Calculated properties

Calculations on a neutral hafnium-on-titanium antisite defect ($\mathrm{Hf_{Ti}}$) in HfZr$_2$TiN$_4$ (P3m1) (supercell of 32 atoms) with r²SCAN yield an electronic density of states near the Fermi level (within about 0.4 eV) of 0.273 states/eV per atom.
Calculations on a Li$_2$MgTiO$_4$(100) slab (I$\bar{4}$m2) (4.0 Å thick film) with r2SCAN+D3(BJ)-ATM yield a γ$_{surf}$ of 0.9 J/m^2.
Calculations on an Ag$_2$SiSe$_3$(100) slab (Cmc2$_1$) (6.0 Å thick film) with HSE yield a calculated minimum direct band gap of 2.590 eV.
With OFR2, we obtain for orthorhombic CdSnO$_3$ (remark: doubtful: it includes the strain energy of another functional's geometry) a ΔH$_f$ of -1.5 eV/atom.
Calculations on TiTaIr$_2$ (P4/mmm) with PET-OMat-S (machine-learned potential) yield a ΔH$_f$ of -0.7 eV/atom.
With N12, we obtain for a titanium dopant on a scandium site ($\mathrm{Ti_{Sc}}$) in L21 ScCu$_2$Al (1/8 substitution) (remark: doubtful: it includes the strain energy of another functional's geometry) a substitution energy of 0.4 eV.
With GGA-PBEsol, we obtain for a ScRuIn(110) slab (I4mm) (7.1 Å thick film) a calculated E$_g$ of 0.0 eV.
With MACE-MPA-0 (machine-learned potential), we obtain for a neutral missing titanium atom ($\mathrm{v_{Ti}}$) (site 1 of 3) in TiCu$_2$Al (P4mm) (48-atom cell, chemical potentials of the pure elements) an E$_{form}$ of 1.7 eV.